TaNbO4I2 [No. 11] was studied in r²SCAN, where its E_form equals -2.3 eV atom⁻¹.

Within r²SCAN, NiAs-type CrSb [P63/mmc] is found to have a maximum local magnetic moment of 3.24 μ_B, a saturation magnetic polarisation Js of 0.00 T, a magnitude of the spin polarisation P at the Fermi energy of 0.0 % and an energy gain of the FM state over the most stable alternative spin configuration of -80 meV per magnetic atom. As measured, CrSb (P63/mmc) has an ordered moment of 2.7 μB (for Cr, 298 K, neutron diffraction).

Within PBE, the Ho-Hg compound Ho3Hg [No. 62] (remark: 4f levels left out) is found to have a calculated bandgap of 0.0 eV.

Within r²SCAN+rVV10, ArAs2 [No. 164] is found to have a net spin moment of 0.0 μ_B/atom.